| Crystal | Symmetry | System | Method | Remark | Result |
|---|---|---|---|---|---|
| Sr23Si8XeO40 | P4 | - | HSE06 | - | calculated VBM–CBM gap 3.41 eV |
| Pt3In2 | P63/mmc, hexagonal | - | r2SCAN | - | B_0 145 GPa |
| BiB3S6 | P63/m | - | r2SCAN | - | heat of formation -0.47 eV/atom |
| Rb3RhIrI9 | P-6m2, hexagonal | - | vdW-DF-cx | - | ρ_calc 5.31 g/cm3; formation energy with respect to competing phases 24 meV per atom |
| Mg3Sc2Al8Te8S10 | P2/m, monoclinic | - | HSE06+D3 | - | calculated E_g (with SOC) 1.35 eV; ρ_calc 3.78 g/cm3; formation energy with respect to competing phases 61 meV per atom |
| Li2Ta5Ru3Ir3Al2Sn3 | C2 | - | r2SCAN | - | shear modulus 98 GPa; Young modulus 252 GPa |
| Zr5RuN3 | P4/mmm | (111) surface | r2SCAN | - | workfunction 3.18 eV |
| NiRu3Sb8 | P2/m, monoclinic | - | r2SCAN | the magnetic order is undecided | total magnetic moment per atom 0.05 μB/atom |